Relaxed structures from a DFT study of Na on Ga's site at the threading edge (a-type) dislocation in GaN (P63mc)

They can include metastable forms and reference structures, such as a clean host or a free molecule. Learned potentials proposed many of the starting structures, and made any amorphous part.

The defect in the dipole's cell (Ga339N340Na, charge -1, net moment 1 μB), relaxed in r2SCAN:
680
Lattice="27.1075 0 -0.0001 1.6682 27.6389 -0.0003 0 0 10.3674" pbc="T T T"
Ga 22.821 0.212 -0.001
Ga 16.057 0.333 -0.001
Ga 2.525 0.549 -0.001
Ga 5.921 0.702 -0.001
Ga 7.608 3.467 -0.001
Ga 24.296 8.406 -0.001
Ga 27.407 8.524 -0.001
Ga 19.639 11.177 -0.001
Ga 22.709 11.154 0
Ga 25.768 11.248 0
Ga 24.223 13.963 -0.001
Ga 6.067 20.154 -0.001
Ga 9.201 20.171 -0.001
Ga 21.227 19.195 0.143
N 18.036 8.441 1.948
N 21.163 8.381 1.948
N 24.298 8.411 1.948
N 27.41 8.535 1.946
N 14.944 8.584 1.946
N 3.336 8.753 1.938
N 11.929 8.8 1.936
N 6.159 9.159 1.89
N 9.115 9.19 1.886
N 19.645 11.193 1.94
N 22.707 11.167 1.94
N 16.611 11.333 1.941
N 25.759 11.263 1.94
N 1.655 11.475 1.938
N 13.62 11.542 1.938
N 4.586 11.787 1.923
N 10.688 11.824 1.922
N 7.634 11.927 1.918
N 21.184 13.94 1.93
N 24.211 13.984 1.931
N 18.177 14.076 1.934
N 27.199 14.199 1.935
N 15.197 14.297 1.938
N 3.057 14.473 1.934
N 12.223 14.524 1.934
N 6.097 14.632 1.932
N 9.178 14.648 1.932
N 22.697 16.682 1.916
N 19.719 16.795 1.925
N 25.658 16.902 1.927
N 16.762 17.048 1.937
N 1.516 17.185 1.937
N 13.77 17.255 1.937
N 4.555 17.353 1.938
N 7.639 17.417 1.939
N 10.724 17.384 1.939
N 21.273 19.547 1.926
N 24.085 19.56 1.895
N 18.393 19.787 1.935
N 27.005 19.891 1.934
N 15.39 19.981 1.934
N 2.956 20.063 1.94
N 12.316 20.113 1.942
N 6.068 20.156 1.944
N 9.199 20.173 1.944
N 24.975 22.492 1.934
N 17.318 22.612 1.948
N 28.245 22.699 1.944
N 4.381 22.835 1.95
N 19.454 0.152 1.963
N 22.815 0.167 1.971
N 16.053 0.309 1.966
N 26.225 0.329 1.962
N 2.525 0.516 1.962
N 12.661 0.503 1.964
N 5.918 0.682 1.968
N 9.275 0.679 1.968
N 17.822 2.922 1.962
N 21.137 2.874 1.961
N 24.462 2.924 1.962
N 0.73 3.067 1.962
N 14.46 3.073 1.963
N 4.146 3.262 1.966
N 11.058 3.274 1.967
N 7.605 3.46 1.981
N 19.522 5.626 1.957
N 22.775 5.619 1.956
N 16.258 5.713 1.959
N 26.051 5.692 1.958
N 2.271 5.849 1.962
N 12.944 5.88 1.962
N 5.689 6.121 1.973
N 9.533 6.155 1.973
N 20.54 22.441 1.993
N 14.071 22.788 1.951
N 7.616 22.902 1.952
N 10.843 22.886 1.952
N 22.805 25.004 1.989
N 19.31 25.177 1.966
N 26.294 25.229 1.963
N 2.59 25.426 1.957
N 15.909 25.381 1.956
N 5.94 25.573 1.959
N 9.252 25.62 1.96
N 12.561 25.552 1.959
Ga 18.904 21.598 2.535
Ga 19.47 2.002 2.588
Ga 22.801 2.016 2.592
Ga 16.11 2.143 2.591
Ga 26.177 2.163 2.592
Ga 12.722 2.339 2.594
Ga 2.475 2.35 2.594
Ga 5.905 2.535 2.598
Ga 9.305 2.534 2.597
Ga 21.144 4.715 2.59
Ga 17.87 4.763 2.59
Ga 24.426 4.763 2.591
Ga 0.642 4.898 2.592
Ga 14.561 4.905 2.591
Ga 4.035 5.093 2.597
Ga 11.18 5.108 2.596
Ga 7.603 5.319 2.634
Ga 16.44 7.55 2.593
Ga 19.58 7.465 2.592
Ga 22.739 7.457 2.592
Ga 25.895 7.527 2.593
Ga 1.907 7.668 2.595
Ga 13.344 7.7 2.594
Ga 4.933 7.879 2.595
Ga 10.34 7.909 2.593
Ga 21.168 10.214 2.592
Ga 24.26 10.245 2.593
Ga 18.087 10.277 2.592
Ga 15.047 10.425 2.592
Ga 27.326 10.37 2.593
Ga 3.226 10.589 2.589
Ga 12.055 10.638 2.588
Ga 6.143 10.95 2.588
Ga 9.14 10.974 2.587
Ga 19.644 13.02 2.589
Ga 22.707 12.991 2.589
Ga 25.762 13.09 2.59
Ga 16.624 13.172 2.589
Ga 1.654 13.312 2.588
Ga 13.641 13.386 2.587
Ga 4.618 13.598 2.59
Ga 10.672 13.634 2.589
Ga 7.643 13.724 2.59
Ga 21.176 15.753 2.583
Ga 24.23 15.797 2.585
Ga 18.17 15.91 2.584
Ga 27.219 16.029 2.587
Ga 15.206 16.144 2.587
Ga 3.081 16.3 2.59
Ga 6.113 16.45 2.591
Ga 12.216 16.352 2.589
Ga 9.176 16.466 2.591
Ga 22.662 18.487 2.573
Ga 19.764 18.642 2.573
Ga 25.638 18.714 2.585
Ga 16.838 18.901 2.583
Ga 1.478 19.021 2.588
Ga 13.824 19.094 2.585
Ga 4.536 19.181 2.589
Ga 7.64 19.245 2.59
Ga 10.747 19.214 2.589
Ga 26.713 21.708 2.582
Ga 15.654 21.808 2.567
Ga 2.8 21.889 2.584
Ga 12.436 21.944 2.584
Ga 6.017 21.986 2.586
Ga 9.228 22.005 2.587
Ga 20.967 24.185 2.604
Ga 24.61 24.306 2.587
Ga 17.556 24.429 2.568
Ga 28.048 24.52 2.584
Ga 14.2 24.617 2.581
Ga 4.299 24.666 2.586
Ga 7.607 24.737 2.588
Ga 10.894 24.722 2.587
Ga 22.793 26.885 2.589
Ga 19.385 27.013 2.576
Ga 26.22 27.064 2.589
Ga 15.987 27.21 2.587
Ga 2.528 27.256 2.59
Ga 5.92 27.413 2.59
Ga 12.606 27.392 2.589
Ga 9.266 27.464 2.591
Ga 7.646 8.441 2.716
Ga 23.775 21.232 2.696
N 21.146 4.734 4.549
N 17.873 4.783 4.549
N 24.426 4.783 4.549
N 16.449 7.547 4.538
N 19.583 7.466 4.54
N 22.738 7.46 4.54
N 25.889 7.528 4.538
N 1.891 7.661 4.533
N 13.365 7.689 4.532
N 4.901 7.856 4.523
N 10.378 7.882 4.521
N 7.65 8.15 4.51
N 21.168 10.206 4.534
N 24.265 10.235 4.534
N 18.083 10.264 4.534
N 15.041 10.406 4.533
N 27.334 10.355 4.532
N 3.237 10.57 4.528
N 12.048 10.618 4.527
N 6.16 10.907 4.506
N 9.127 10.933 4.503
N 19.637 13.001 4.527
N 22.714 12.975 4.527
N 16.609 13.147 4.529
N 25.779 13.071 4.527
N 1.674 13.291 4.529
N 13.625 13.362 4.53
N 4.636 13.573 4.522
N 10.657 13.609 4.521
N 7.644 13.701 4.517
N 21.176 15.724 4.515
N 24.252 15.771 4.516
N 18.153 15.877 4.52
N 27.234 16.011 4.525
N 15.194 16.118 4.529
N 3.096 16.279 4.528
N 12.203 16.33 4.529
N 6.12 16.433 4.528
N 9.171 16.449 4.528
N 22.704 18.426 4.484
N 19.742 18.571 4.496
N 25.625 18.708 4.515
N 16.841 18.875 4.526
N 1.477 19.003 4.531
N 13.82 19.074 4.532
N 4.537 19.17 4.534
N 7.639 19.236 4.535
N 10.743 19.202 4.535
N 23.546 21.318 4.528
N 18.896 21.582 4.54
N 26.678 21.708 4.542
N 15.65 21.802 4.535
N 2.794 21.89 4.542
N 12.434 21.943 4.542
N 6.014 21.99 4.543
N 9.226 22.007 4.543
N 17.548 24.464 4.544
N 28.049 24.539 4.55
N 14.193 24.637 4.548
N 4.299 24.685 4.549
N 10.891 24.736 4.549
N 7.606 24.753 4.549
N 19.382 27.07 4.547
N 19.47 2.034 4.555
N 22.806 2.045 4.556
N 16.107 2.181 4.553
N 26.18 2.197 4.553
N 2.477 2.385 4.557
N 12.718 2.373 4.558
N 5.906 2.559 4.567
N 9.301 2.558 4.567
N 0.638 4.923 4.55
N 14.566 4.929 4.55
N 4.031 5.121 4.559
N 11.183 5.134 4.56
N 7.603 5.33 4.593
N 20.992 24.256 4.586
N 24.624 24.325 4.556
N 22.797 26.919 4.564
N 26.226 27.1 4.555
N 15.98 27.248 4.553
N 2.531 27.29 4.553
N 5.922 27.439 4.556
N 12.6 27.418 4.556
N 9.264 27.486 4.556
Ga 19.448 0.178 5.187
Ga 22.807 0.19 5.183
Ga 16.053 0.341 5.185
Ga 26.22 0.362 5.183
Ga 2.525 0.548 5.183
Ga 12.664 0.529 5.183
Ga 5.92 0.701 5.183
Ga 9.28 0.696 5.183
Ga 17.821 2.942 5.181
Ga 21.135 2.891 5.182
Ga 24.458 2.945 5.181
Ga 0.727 3.096 5.182
Ga 14.463 3.097 5.181
Ga 4.146 3.294 5.182
Ga 11.062 3.302 5.181
Ga 7.608 3.467 5.183
Ga 19.523 5.632 5.18
Ga 22.772 5.626 5.18
Ga 16.263 5.72 5.178
Ga 26.045 5.702 5.178
Ga 2.264 5.861 5.175
Ga 12.954 5.888 5.173
Ga 5.692 6.144 5.17
Ga 9.534 6.181 5.169
Ga 18.037 8.432 5.182
Ga 21.162 8.376 5.182
Ga 24.296 8.405 5.183
Ga 27.406 8.523 5.183
Ga 14.951 8.568 5.182
Ga 3.33 8.733 5.182
Ga 11.94 8.778 5.18
Ga 6.194 9.104 5.161
Ga 9.089 9.134 5.158
Ga 19.639 11.18 5.183
Ga 22.709 11.155 5.183
Ga 25.768 11.247 5.183
Ga 16.603 11.316 5.182
Ga 1.666 11.455 5.181
Ga 13.613 11.522 5.179
Ga 4.609 11.759 5.176
Ga 10.672 11.797 5.175
Ga 7.638 11.903 5.174
Ga 21.179 13.921 5.182
Ga 24.223 13.964 5.183
Ga 18.163 14.056 5.181
Ga 27.215 14.181 5.18
Ga 15.185 14.279 5.179
Ga 3.077 14.451 5.18
Ga 12.21 14.504 5.18
Ga 6.108 14.617 5.18
Ga 9.175 14.633 5.18
Ga 22.705 16.644 5.181
Ga 19.702 16.754 5.182
Ga 25.666 16.894 5.178
Ga 16.755 17.039 5.179
Ga 1.528 17.167 5.18
Ga 13.764 17.24 5.181
Ga 4.564 17.341 5.182
Ga 7.642 17.409 5.182
Ga 10.722 17.372 5.182
Ga 24.046 19.592 5.165
Ga 18.422 19.778 5.188
Ga 26.989 19.88 5.177
Ga 15.409 19.971 5.184
Ga 2.95 20.056 5.182
Ga 12.327 20.106 5.182
Ga 6.069 20.154 5.183
Ga 9.204 20.17 5.183
Ga 24.914 22.49 5.165
Ga 17.322 22.627 5.184
Ga 28.226 22.707 5.174
Ga 4.377 22.847 5.18
Ga 14.088 22.794 5.179
Ga 7.618 22.911 5.181
Ga 10.852 22.893 5.181
Ga 22.799 25.039 5.201
Ga 19.283 25.245 5.198
Ga 26.284 25.261 5.183
Ga 15.915 25.404 5.182
Ga 2.586 25.455 5.181
Ga 5.941 25.594 5.181
Ga 9.256 25.636 5.182
Ga 12.568 25.567 5.181
Ga 21.263 19.254 5.322
Ga 20.4 22.566 5.344
N 22.815 0.168 7.149
N 16.045 0.323 7.146
N 26.225 0.33 7.145
N 2.525 0.516 7.146
N 12.658 0.506 7.147
N 17.821 2.924 7.146
N 21.137 2.876 7.145
N 24.462 2.925 7.144
N 0.73 3.068 7.145
N 14.457 3.078 7.146
N 19.522 5.627 7.14
N 22.775 5.619 7.14
N 16.257 5.714 7.142
N 26.051 5.692 7.141
N 2.271 5.849 7.146
N 12.943 5.882 7.146
N 18.036 8.441 7.131
N 21.163 8.381 7.131
N 24.298 8.411 7.131
N 27.41 8.535 7.13
N 14.944 8.584 7.129
N 3.336 8.753 7.121
N 11.928 8.801 7.119
N 6.159 9.159 7.074
N 9.115 9.19 7.07
N 19.644 11.192 7.123
N 22.707 11.166 7.123
N 16.611 11.332 7.124
N 25.76 11.262 7.123
N 1.655 11.475 7.122
N 13.62 11.543 7.121
N 4.586 11.787 7.107
N 10.688 11.825 7.105
N 7.634 11.927 7.101
N 21.184 13.938 7.114
N 24.213 13.981 7.114
N 18.176 14.074 7.117
N 27.199 14.199 7.119
N 15.197 14.297 7.121
N 3.057 14.473 7.118
N 12.223 14.524 7.117
N 6.097 14.633 7.115
N 9.178 14.648 7.115
N 22.699 16.673 7.099
N 19.716 16.79 7.107
N 25.658 16.903 7.111
N 16.761 17.05 7.117
N 1.516 17.186 7.121
N 13.769 17.256 7.121
N 4.556 17.353 7.122
N 7.639 17.417 7.123
N 10.723 17.384 7.122
N 21.274 19.525 7.116
N 24.083 19.559 7.083
N 18.395 19.786 7.102
N 27.004 19.891 7.118
N 15.391 19.984 7.122
N 2.956 20.063 7.124
N 12.316 20.113 7.125
N 6.068 20.156 7.127
N 9.199 20.173 7.128
N 24.974 22.492 7.122
N 17.301 22.619 7.124
N 28.244 22.698 7.129
N 4.38 22.835 7.134
N 14.068 22.788 7.131
N 7.615 22.902 7.135
N 10.841 22.886 7.135
N 19.268 25.221 7.143
N 26.298 25.229 7.146
N 2.591 25.426 7.141
N 15.899 25.386 7.142
N 5.94 25.573 7.142
N 9.251 25.62 7.144
N 12.558 25.552 7.142
N 19.451 0.154 7.154
N 5.918 0.682 7.151
N 9.274 0.68 7.152
N 4.146 3.262 7.15
N 11.057 3.275 7.151
N 7.605 3.46 7.164
N 5.689 6.121 7.157
N 9.533 6.155 7.157
N 20.514 22.476 7.176
N 22.829 25.01 7.154
Ga 19.47 2.004 7.776
Ga 22.803 2.017 7.775
Ga 16.105 2.15 7.778
Ga 26.177 2.164 7.776
Ga 12.721 2.341 7.778
Ga 2.475 2.35 7.778
Ga 5.905 2.536 7.781
Ga 9.305 2.535 7.781
Ga 21.144 4.716 7.775
Ga 17.87 4.764 7.775
Ga 24.426 4.763 7.775
Ga 0.642 4.898 7.776
Ga 14.56 4.908 7.775
Ga 4.035 5.093 7.781
Ga 11.179 5.109 7.78
Ga 7.603 5.32 7.818
Ga 19.58 7.465 7.776
Ga 22.739 7.457 7.776
Ga 25.895 7.527 7.777
Ga 16.44 7.55 7.776
Ga 1.908 7.668 7.778
Ga 13.343 7.701 7.777
Ga 4.933 7.879 7.778
Ga 10.34 7.91 7.776
Ga 21.168 10.214 7.776
Ga 24.26 10.244 7.776
Ga 18.087 10.277 7.776
Ga 15.047 10.425 7.775
Ga 27.326 10.37 7.776
Ga 3.226 10.589 7.773
Ga 12.055 10.639 7.771
Ga 6.143 10.95 7.772
Ga 9.14 10.974 7.77
Ga 19.644 13.019 7.772
Ga 22.708 12.99 7.773
Ga 25.763 13.089 7.774
Ga 16.623 13.171 7.772
Ga 1.654 13.312 7.772
Ga 13.641 13.386 7.771
Ga 4.618 13.598 7.774
Ga 10.672 13.634 7.773
Ga 7.642 13.724 7.773
Ga 21.175 15.751 7.766
Ga 24.232 15.793 7.769
Ga 18.168 15.907 7.765
Ga 27.219 16.03 7.771
Ga 15.206 16.144 7.77
Ga 3.081 16.3 7.773
Ga 6.113 16.45 7.775
Ga 12.216 16.352 7.773
Ga 9.176 16.466 7.774
Ga 22.662 18.476 7.757
Ga 19.762 18.636 7.756
Ga 25.637 18.716 7.771
Ga 16.84 18.902 7.772
Ga 1.477 19.021 7.772
Ga 13.823 19.094 7.772
Ga 4.536 19.181 7.773
Ga 7.64 19.245 7.773
Ga 10.747 19.214 7.773
Ga 18.883 21.589 7.805
Ga 26.709 21.707 7.767
Ga 15.649 21.811 7.773
Ga 2.799 21.888 7.768
Ga 12.434 21.945 7.769
Ga 6.016 21.986 7.77
Ga 9.227 22.005 7.771
Ga 20.956 24.232 7.819
Ga 24.615 24.308 7.779
Ga 17.549 24.433 7.771
Ga 28.049 24.52 7.77
Ga 14.196 24.618 7.769
Ga 4.299 24.666 7.77
Ga 7.607 24.737 7.771
Ga 10.893 24.722 7.771
Ga 22.796 26.885 7.784
Ga 19.372 27.029 7.793
Ga 26.22 27.066 7.772
Ga 15.984 27.215 7.774
Ga 2.528 27.256 7.773
Ga 5.92 27.413 7.774
Ga 12.605 27.393 7.774
Ga 9.265 27.464 7.774
Ga 7.646 8.441 7.9
Ga 23.75 21.239 7.864
N 19.469 2.041 9.74
N 22.817 2.064 9.738
N 16.103 2.184 9.74
N 26.183 2.2 9.737
N 2.478 2.385 9.74
N 12.718 2.372 9.742
N 21.147 4.736 9.733
N 17.872 4.784 9.733
N 24.43 4.79 9.732
N 0.64 4.924 9.734
N 14.565 4.929 9.735
N 4.032 5.122 9.743
N 11.183 5.134 9.744
N 16.448 7.546 9.721
N 19.583 7.466 9.724
N 22.739 7.461 9.724
N 25.89 7.53 9.721
N 1.891 7.662 9.716
N 13.364 7.688 9.716
N 4.901 7.856 9.707
N 10.377 7.881 9.704
N 7.649 8.15 9.693
N 21.169 10.205 9.718
N 24.266 10.235 9.718
N 18.082 10.262 9.717
N 15.04 10.403 9.716
N 27.335 10.355 9.716
N 3.237 10.571 9.712
N 12.046 10.616 9.711
N 6.16 10.907 9.689
N 9.126 10.933 9.687
N 19.636 12.996 9.71
N 22.715 12.973 9.711
N 16.605 13.14 9.712
N 25.78 13.071 9.711
N 1.673 13.292 9.713
N 13.621 13.357 9.713
N 4.635 13.573 9.705
N 10.655 13.609 9.705
N 7.643 13.701 9.701
N 21.174 15.716 9.699
N 24.252 15.769 9.699
N 18.141 15.86 9.702
N 27.232 16.013 9.709
N 15.181 16.104 9.712
N 3.095 16.279 9.712
N 12.199 16.329 9.713
N 6.118 16.433 9.711
N 9.169 16.449 9.712
N 22.695 18.421 9.671
N 19.711 18.539 9.679
N 25.616 18.712 9.7
N 16.806 18.835 9.71
N 1.473 19.003 9.715
N 13.808 19.071 9.717
N 4.535 19.17 9.718
N 7.636 19.236 9.719
N 10.738 19.201 9.719
N 23.536 21.327 9.705
N 18.762 21.485 9.699
N 26.675 21.709 9.726
N 15.621 21.807 9.73
N 2.792 21.891 9.726
N 12.423 21.945 9.727
N 6.012 21.99 9.727
N 9.222 22.007 9.727
N 24.625 24.338 9.746
N 17.565 24.458 9.737
N 21.058 24.483 9.698
N 28.05 24.541 9.734
N 14.194 24.64 9.734
N 4.299 24.686 9.733
N 10.89 24.738 9.733
N 7.606 24.753 9.733
N 26.233 27.108 9.738
N 15.98 27.246 9.739
N 2.533 27.291 9.736
N 5.922 27.439 9.739
N 12.599 27.419 9.74
N 9.263 27.486 9.74
N 5.906 2.56 9.75
N 9.301 2.558 9.751
N 7.603 5.33 9.776
N 22.836 26.98 9.75
N 19.367 27.077 9.752
Na 21.108 22.172 10.091
Ga 6.194 9.104 10.345
Ga 9.089 9.133 10.342
Ga 24.033 19.599 10.344
Ga 24.911 22.499 10.341
Ga 17.376 22.595 10.345
Ga 19.447 0.173 10.355
Ga 26.224 0.364 10.366
Ga 12.667 0.525 10.365
Ga 9.28 0.696 10.366
Ga 17.82 2.941 10.363
Ga 21.136 2.892 10.363
Ga 24.464 2.954 10.365
Ga 0.729 3.098 10.365
Ga 14.463 3.097 10.365
Ga 4.147 3.295 10.365
Ga 11.062 3.301 10.365
Ga 19.523 5.632 10.363
Ga 22.773 5.628 10.363
Ga 16.263 5.719 10.361
Ga 26.048 5.706 10.362
Ga 2.265 5.862 10.358
Ga 12.953 5.888 10.357
Ga 5.693 6.144 10.354
Ga 9.534 6.18 10.353
Ga 18.037 8.431 10.366
Ga 21.162 8.375 10.366
Ga 14.95 8.567 10.366
Ga 3.33 8.733 10.366
Ga 11.939 8.777 10.364
Ga 16.601 11.311 10.366
Ga 1.666 11.456 10.364
Ga 13.611 11.519 10.363
Ga 4.609 11.759 10.36
Ga 10.671 11.797 10.359
Ga 7.637 11.903 10.358
Ga 21.179 13.916 10.366
Ga 18.158 14.046 10.365
Ga 27.215 14.182 10.364
Ga 15.18 14.271 10.363
Ga 3.077 14.452 10.364
Ga 12.208 14.503 10.363
Ga 6.107 14.617 10.364
Ga 9.174 14.633 10.363
Ga 22.703 16.636 10.364
Ga 19.688 16.732 10.364
Ga 25.663 16.897 10.361
Ga 16.741 17.022 10.362
Ga 1.527 17.168 10.364
Ga 13.761 17.238 10.363
Ga 4.563 17.341 10.366
Ga 7.641 17.409 10.366
Ga 10.72 17.373 10.366
Ga 18.382 19.771 10.355
Ga 26.984 19.881 10.361
Ga 15.403 19.973 10.357
Ga 2.947 20.056 10.365
Ga 12.322 20.108 10.365
Ga 28.224 22.708 10.356
Ga 4.375 22.847 10.363
Ga 14.082 22.794 10.361
Ga 7.616 22.912 10.365
Ga 10.847 22.894 10.364
Ga 22.763 25.087 10.363
Ga 19.375 25.176 10.355
Ga 26.281 25.266 10.364
Ga 15.935 25.392 10.359
Ga 2.586 25.455 10.365
Ga 5.941 25.594 10.365
Ga 9.256 25.636 10.365
Ga 12.571 25.568 10.363
